compound; space group; system; functional; ¹⁴N isotropic hyperfine coupling constant [MHz]; ¹⁴N dipolar HFCC A_dip (A∥ = A_iso + 2A_dip) [MHz]; quadrupolar coupling constant CQ for nitrogen-14 [MHz]; Voronoi spin population of the atom [electrons]
wurtzite aluminum nitride; No. 186; substitutional Ga impurity at the Al site next to an Al vacancy, charge -2, spin 1/2, about Cs symmetry, nucleus: N with 3 Al at 1.79 to 1.80 Å, 3.48 Å from the atom with the most spin, mean of 2 alike; PBEsol on HSE06 geometries; 2.63; 3.50; -0.35; 0.077